DFT results

the reaction MoH2Cp2* + H* → MoHCp2* + H2* on Si-terminated Mo5Si3(110) by rev-vdW-DF2 (remark: this method puts whole depositions too far uphill) -> reaction energy at infinite separation of the adsorbed species 0.18 eV
GeS2 in the amorphous state, reaction S-S + CH3OH → S-OCH3 + H-S of one molecule with one S-S bond, at one 2.06 Å bond picked for a low product, with the attacked S bonded to 1 S and 1 Ge, and the leaving S to 1 S and 1 Ge at an angle of 95° to the bond by transition-state theory on r²SCAN+rVV10 (remark: not checked against measurements; a learned potential made the glass; may be several orders of magnitude too high; the highest of 2 saddles; no tunnelling or back reaction) -> log10 of the reaction rate constant k in s⁻¹ at 25 °C, starting from the molecular precursor state beside the bond -39.8, reaction rate per bond at 25 °C in equilibrium with a gas reservoir at 1 bar (log10 of the value in s⁻¹) -41.6
MgO (magnesium oxide) in Fm-3m, #225, (Li_Mg + B_Mg) complex, charge 0, Cs symmetry, local vibrational mode: the highest of 4 by HSE06 at r²SCAN's lattice (remark: its lab check passed, but had no case like this) -> harmonic wavenumber 1231 cm⁻¹
ordered Hf0.5Zr0.5O2 in Pc, #7, C_O defect, on the O site with 2 Hf + 2 Zr neighbours at a mean 2.19 Å, and after electron capture on the O site with 2 Hf + 2 Zr neighbours at a mean 2.19 Å, net spin 0 μB at charge +4 and 1 μB at charge +3, metastable at charge +3 by HISS (remark: it has rearranged away from the named sites; such values missed their lab check) -> vertical emission energy for radiative capture of an electron by the defect in charge state +4 0.34 eV, vertical photoionization energy for electron emission from charge state +3 2.96 eV
amorphous Ga-Zn-O with Ga:Zn = 2:1, Ga atom (bonded to 4 O; 3.96 Å from the defect) at an O vacancy (charge +2; the missing O was bonded to 2 Ga and 1 Zn; nearest metals Ga at 2.3 Å, Zn at 2.3 Å, Ga at 2.4 Å, Ga at 3.1 Å and Ga at 3.4 Å) by r²SCAN (remark: such values missed their lab check; a learned potential made the glass) -> nuclear quadrupole coupling constant C_Q of ⁷¹Ga -11.5 MHz, quadrupolar asymmetry 0.71
the aqueous oxidation of the Ge-Si bond of Ge(OH)F2-SiH3 (a cluster model of SiGe) by peracetic acid, 3 further explicit waters, etchant at 1 mol/L, multistep oxidation by LC-ωPBE-D3(BJ)/SMD//B3LYP-D4 (remark: this method missed its lab check; B3LYP-D4 and ωB97M-V disagree, so the saddle may be misplaced; ωB97M-V's barriers for Ge and SiGe are far above those from measured etch rates) -> Δ‡G at 25 °C (greatest increase from the reactants or any preceding local minimum, counting those off the path) 74.1 kJ mol⁻¹, log10 of the per-bond transition state theory rate in s⁻¹ at 25 °C in 1 M etchant -0.2
β-gallium oxide, (Li_Ga + Cl_O) complex, charge +1, spin 1, on the Ga site with 4 O at a mean 1.84 Å and the O site with 3 Ga at a mean 1.91 Å, about Cs symmetry, nucleus: O with 1 Li at 1.84 Å and 2 Ga at 1.89 to 1.99 Å, with the most spin, mean of 2 alike by DD-PBE0 on HSE06 geometries -> isotropic ¹⁷O hyperfine constant A_iso -31.3 MHz, axial component of the ¹⁷O hyperfine tensor, (A∥ − A_iso)/2 -61.2 MHz, ¹⁷O quadrupolar coupling constant C_Q -12.0 MHz, atomic spin population (Voronoi partitioning) 0.793 electrons
amorphous In-Ga-Zn oxide (In:Ga:Zn = 1:3:6), O atom (neighbours Zn at 1.92 Å (which has 3 O), Zn at 1.96 Å (4 O), Zn at 2.03 Å (3 O), In at 2.35 Å (5 O); 2.66 Å from the defect) at an O vacancy (charge 0; the missing O was bonded to 1 Ga and 3 Zn; nearest metals Zn at 1.4 Å, Ga at 1.6 Å, Zn at 2.4 Å, Zn at 2.6 Å and Zn at 3.3 Å), 1 eV broadening, energy scale calibrated to ZnO's measured peak by r²SCAN with a full core hole (remark: such values missed their lab check; a learned potential made the glass; includes a lasting rearrangement of the glass) -> oxygen K-edge XAS onset (0.25 Mb cross-section threshold) 531.62 eV, centroid energy of the O K-edge absorption spectrum between 528 and 548 eV 538.45 eV, O K-edge XAS peak position (1st of 3 peaks) 534.4 eV, O K-edge photoabsorption peak location (no. 2 of 3) 538.1 eV, E_peak (O K-edge absorption, peak 3 of 3) 544.3 eV